DFT results

r²SCAN+rVV10 run on amorphous Al2O3 with 7.2×10¹⁴ OH/cm², reaction O-H* + TiCl4 → O-TiCl3* + HCl (first ligand exchange), 1.11 nm² cell (remark: one patch of a glass that a learned potential made; other bonds change too) finished: transition-state interatomic distance of the H–Cl bond made in the reaction = 1.69 Å, transition-state interatomic distance of the Ti–O bond made in the reaction = 1.84 Å, transition-state interatomic distance of the O–H bond broken in the reaction = 1.11 Å, transition-state interatomic distance of the Ti–Cl bond broken in the reaction = 3.13 Å, lower bound on the magnitude of the imaginary frequency at the transition state = 86 cm⁻¹